Compound; Space group; Method; Volume per atom [Å3/atom]
ordered Al₀.₅In₀.₅N; P-4m2; vdW-DF-C09; 13.0